First-principles data

We ran r2SCAN on an ordered alloy with Ag substituting for 1 of 16 Ru atoms in elemental ruthenium [P63/mmc, no. 194] (neutral Ru15Ag supercell, space group P-6m2, uniaxial tension along [0001], all other stress components relaxed) (remark: run without spin, though a magnetic state lies lower at the highest stress) and found that its transverse strain perpendicular to the loading direction and to [2-1-10] at 12.5% tensile strain is -2.4 %, its transverse strain perpendicular to the loading direction and to [2-1-10] at 15% tensile strain is -2.8 %, its transverse strain perpendicular to the loading direction and to [2-1-10] at 17.5% tensile strain is -3.2 % and its transverse strain perpendicular to the loading direction and to [2-1-10] at 20% tensile strain is -3.6 %.

When an ordered alloy with P substituting for 1 of 8 N atoms in titanium(III) nitride [Fm-3m, no. 225] (neutral Ti8N7P cell of symmetry Fm-3m, in tension along [100], other stresses relaxed) is calculated with r2SCAN, the [010] lateral strain at a longitudinal tensile strain of 15% is -2.2 %, the [010] lateral strain at a longitudinal tensile strain of 17.5% is -2.5 % and the [010] lateral strain at a longitudinal tensile strain of 20% is -2.7 %.

We ran r2SCAN on cobalt monoaluminide [Pm-3m, no. 221] (pulled along [111] under a steady isostatic pressure of 8 GPa, otherwise free to deform, stress and strain zeroed after pressurization) (remark: run without spin, though a magnetic state lies lower at the highest stress) and found that its transverse strain perpendicular to the loading direction and to [1-10] at 15% tensile strain is -2.8 %, its transverse strain perpendicular to the loading direction and to [1-10] at 17.5% tensile strain is -3.3 %, its transverse strain perpendicular to the loading direction and to [1-10] at 20% tensile strain is -3.8 %, its transverse strain perpendicular to the loading direction and to [1-10] at 22.5% tensile strain is -4.3 %, its transverse strain perpendicular to the loading direction and to [1-10] at 25% tensile strain is -4.7 % and its transverse strain perpendicular to the loading direction and to [1-10] at 27.5% tensile strain is -5.2 %.

We ran r2SCAN on an ordered alloy with Bi substituting for 1 of 16 Mo atoms in molybdenum [Im-3m, no. 229] (uncharged Mo15Bi ordered cell, symmetry Pm-3m, pulled along [100] under uniaxial stress) and found that its transverse strain perpendicular to the loading direction and to [010] at 1% tensile strain is -0.3 %, its transverse strain perpendicular to the loading direction and to [010] at 2.5% tensile strain is -0.7 %, its transverse strain perpendicular to the loading direction and to [010] at 5% tensile strain is -1.4 %, its transverse strain perpendicular to the loading direction and to [010] at 7.5% tensile strain is -2.2 %, its transverse strain perpendicular to the loading direction and to [010] at 10% tensile strain is -2.9 % and its transverse strain perpendicular to the loading direction and to [010] at 12.5% tensile strain is -3.8 %.

We ran r2SCAN on an ordered alloy with Mn substituting for 1 of 8 Ga atoms in gallium monoarsenide [F-43m, no. 216] (neutral Ga7MnAs8 supercell, space group F-43m, uniaxial tension along [111], all other stress components relaxed) and found that its [1-10] lateral strain at a longitudinal tensile strain of 15% is -2.2 %, its [1-10] lateral strain at a longitudinal tensile strain of 16.6% is -2.3 %, its [1-10] lateral strain at a longitudinal tensile strain of 17.5% is -2.2 %, its [1-10] lateral strain at a longitudinal tensile strain of 18.8% is -2.2 % and its [1-10] lateral strain at a longitudinal tensile strain of 20% is -2.2 %.